Calculated properties

DFT-r2SCAN run on L12 Cu₃Al finished: bulk modulus = 152 GPa
r2SCAN+rVV10 run on Cu₂ZrTe₃ (space group C2/m, no. 12) finished: bulk modulus = 48 GPa
DFT-r2SCAN run on Ba₂IrSiO₆ (space group Fm3̄m, no. 225) finished: bulk modulus = 196 GPa
r2SCAN+U run on MnRh2O4 (space group Fd-3m) finished: bulk modulus = 189 GPa
DFT-r2SCAN run on MgGaAl (space group Pnma) finished: bulk modulus = 67 GPa
DFT-r2SCAN run on Hf₂Zn (space group I4/mmm, no. 139) finished: bulk modulus = 118 GPa
DFT-r2SCAN run on Sc₅O₅N (space group C2/m, no. 12) finished: bulk modulus = 180 GPa
DFT-r2SCAN run on Zr₃Cu₄Si₄ (space group Immm, no. 71) finished: bulk modulus = 156 GPa
r2SCAN+U run on Mg₁₄FeVO₁₆ (space group Pmmm, no. 47) finished: bulk modulus = 169 GPa
DFT-r2SCAN run on ordered ZnSnSb₁.₅As₀.₅ (space group C2, no. 5) finished: bulk modulus = 51 GPa
DFT-r2SCAN run on Ba₈ZrNb₁₉O₃₆ (space group P4/mmm, no. 123) finished: bulk modulus = 193 GPa
r2SCAN+rVV10 run on CaAg₂S₂ (space group I4₁/amd, no. 141) finished: bulk modulus = 54 GPa
DFT-r2SCAN run on AgCuAl₂Se₄ (space group I4̄2m, no. 121) finished: bulk modulus = 66 GPa
r2SCAN+U run on GaV₂O₆ (space group Cm, no. 8) finished: bulk modulus = 141 GPa
DFT-r2SCAN run on Nb₅Ir (space group Cmmm, no. 65) finished: bulk modulus = 212 GPa
DFT-r2SCAN run on CrMnB3 (space group Cmcm) finished: bulk modulus = 188 GPa